{"formula": "MgMoO4", "sg": "P4/nbm", "xc": "WC", "hole eff. mass (directional harmonic avg.) [m_e]": 2.791}